Simulation summary

A substitutional Ag impurity at the In site (Ag_In) in ordered In0.75Al0.25As (P-43m, No. 215) (an ordered alloy) was studied in r2SCAN+rVV10, where its distance from the Ag atom to its nearest neighbour, As (charge -1) equals 2.55 Å, its displacement of the Ag atom from the lattice site (charge -1) equals 0.01 Å, its distance from the Ag atom to its nearest neighbour, As (charge -2) equals 2.55 Å and its displacement of the Ag atom from the lattice site (charge -2) equals 0.02 Å.